First-principles data

HISS run on near-interface hydrogen interstitial in SiO2/4H-SiC(1-100), 5.6 Å into the 4H-SiC from interface 2, bonded to 1 C at charge +1, bonded to 4 Si at charge -1 (remark: one site in one model; the same calculation in HSE06 missed its lab check) finished: transition level above valence band of 4H-SiC (+1/-1) = 2.12 eV